crystal & symmetry & system & functional & result \\
\hline
O$_{8}$V$_{3}$W & P2/m & [010], [001] shear strain component = +1.2% & PBEsol & mean nearest-neighbour distance 1.907 Å; shortest W–neighbor distance in the first coordination shell 1.915 Å; longest W–X distance (X = first-shell neighbor) 2.005 Å \\
Ba2MnTaO6 & Fm-3m & on the lattice of Ba2YbTaO6 & r²SCAN & mean nearest-neighbour distance 2.234 Å; ⟨d⟩ from the Mn site to its 6 NNs 2.155 Å \\
CHfNTa & P3m1 & keeping the HfMoCN lattice & r²SCAN & mean nearest-neighbour distance 2.218 Å; ⟨d⟩ from the Ta site to its 6 NNs 2.230 Å \\
nickel perrhenate (NiRe$_{2}$O$_{8}$) & P$\bar{3}$ & ++− spin pattern & rev-vdW-DF2 & mean nearest-neighbour distance 1.772 Å \\
InGa6Sb5As2 & R3m & +3% biaxial strain in the (0001) plane, other dimensions held & r²SCAN & mean nearest-neighbour distance 2.623 Å; shortest In–neighbor distance in the first coordination shell 2.697 Å; longest In–X distance (X = first-shell neighbor) 2.862 Å \\
NbV3Rh12 & Im-3m & on the lattice of V3SbRh12 & r²SCAN & mean nearest-neighbour distance 2.675 Å; ⟨d⟩ from the Nb site to its 12 NNs 2.726 Å \\
BiLaNa$_{2}$S$_{4}$ & P$\bar{1}$ & -3% strain along [001], no Poisson relaxation & r²SCAN & mean nearest-neighbour distance 2.817 Å; shortest Na–neighbor distance in the first coordination shell 2.798 Å; longest Na–X distance (X = first-shell neighbor) 3.018 Å \\
PSb$_{5}$ & - & nanosheet & PBEsol & mean nearest-neighbour distance 2.707 Å; vertical distance between the top and bottom atoms 3.162 Å; a-axis lattice constant 4.164 Å; unit cell dimension b 13.87 Å; ⟨d⟩ from the Sb site to its 3 NNs 2.822 Å \\
BGaV$_{2}$ & P6$_{3}$/mmc & keeping the V$_{2}$GaC lattice & r²SCAN & mean nearest-neighbour distance 2.195 Å; ⟨d⟩ from the B site to its 6 NNs 2.045 Å \\
Cd$_{2}$SeTe & P3m1 & +3% biaxial strain in (11$\bar{2}$0), no Poisson relaxation & HSE06 & mean nearest-neighbour distance 2.767 Å; shortest Se–neighbor distance in the first coordination shell 2.721 Å; longest Se–X distance (X = first-shell neighbor) 2.783 Å \\
C$_{6}$Ti$_{5}$V & C2/m & keeping the Hf$_{5}$VC$_{6}$ lattice & r²SCAN & mean nearest-neighbour distance 2.259 Å; ⟨d⟩ from the Ti site to its 6 NNs 2.288 Å \\
cesium silver bismuth bromide double perovskite & - & +2.4% biaxial strain in (001), no Poisson relaxation & PBEsol & mean nearest-neighbour distance 3.048 Å; shortest Ag–neighbor distance in the first coordination shell 2.734 Å; longest Ag–X distance (X = first-shell neighbor) 2.853 Å \\
Mg$_{6}$O$_{8}$Sn & Fm$\bar{3}$m & +1.5% biaxial strain in (001), no Poisson relaxation & HSE06 & mean nearest-neighbour distance 2.091 Å; shortest Mg–neighbor distance in the first coordination shell 2.132 Å; longest Mg–X distance (X = first-shell neighbor) 2.167 Å \\
MnS$_{6}$Y$_{2}$Zr & R3 & +1.6% biaxial strain in (10$\bar{1}$0), no Poisson relaxation & HSE06 & mean nearest-neighbour distance 2.589 Å; shortest Zr–neighbor distance in the first coordination shell 2.532 Å; longest Zr–X distance (X = first-shell neighbor) 2.640 Å \\
Ga$_{2}$In$_{2}$N$_{5}$Y & Immm & keeping the ScIn$_{2}$Ga$_{2}$N$_{5}$ lattice & r²SCAN & mean nearest-neighbour distance 2.165 Å; ⟨d⟩ from the Y site to its 6 NNs 2.326 Å \\
SrTaNO2 & Pmc21 & +2% uniaxial strain along [010], other dimensions held & HSE06 & mean nearest-neighbour distance 2.091 Å; shortest Ta–neighbor distance in the first coordination shell 1.884 Å; longest Ta–X distance (X = first-shell neighbor) 2.296 Å \\
BaBiLaO$_{6}$Sr & Cm & keeping the BaSrLaTaO$_{6}$ lattice & HSE06 & mean nearest-neighbour distance 2.190 Å; ⟨d⟩ from the Bi site to its 6 NNs 2.074 Å \\
LiLa2TaO6 & P21/c & +1.2% shear strain between [100] and [010] & HSE06 & mean nearest-neighbour distance 2.081 Å; shortest Ta–neighbor distance in the first coordination shell 1.976 Å; longest Ta–X distance (X = first-shell neighbor) 1.993 Å \\
AlCu$_{4}$Ni$_{2}$ & R3m & -2.4% biaxial strain in (0001), no Poisson relaxation & PBEsol & mean nearest-neighbour distance 2.461 Å; shortest Al–neighbor distance in the first coordination shell 2.414 Å; longest Al–X distance (X = first-shell neighbor) 2.541 Å \\
C14H14N4O6 & P-1 & +3% uniaxial strain along [100], other dimensions held & r²SCAN+D3(BJ) & mean nearest-neighbour distance 1.135 Å; shortest O–neighbor distance in the first coordination shell 1.239 Å; longest O–X distance (X = first-shell neighbor) 1.269 Å \\
AgCu$_{4}$Ru$_{3}$ & P2/m & keeping the Co$_{3}$AgCu$_{4}$ lattice & PBEsol & mean nearest-neighbour distance 2.478 Å; ⟨d⟩ from the Ru site to its 12 NNs 2.564 Å \\
BiNi$_{2}$O$_{8}$Sb & Immm & keeping the Fe$_{2}$BiSbO$_{8}$ lattice & PBEsol & mean nearest-neighbour distance 1.944 Å; ⟨d⟩ from the Ni site to its 6 NNs 1.943 Å \\
B2 WMo & Pm-3m & +2% biaxial strain in the (001) plane, other dimensions held & r²SCAN & mean nearest-neighbour distance 2.776 Å; shortest W–neighbor distance in the first coordination shell 2.776 Å; longest W–X distance (X = first-shell neighbor) 2.776 Å \\
EuCo$_4$P$_3$ & #123 & +2% biaxial strain parallel to (001), zero out-of-plane strain & PBEsol & mean nearest-neighbour distance 2.302 Å; shortest Co–neighbor distance in the first coordination shell 2.185 Å; longest Co–X distance (X = first-shell neighbor) 2.256 Å \\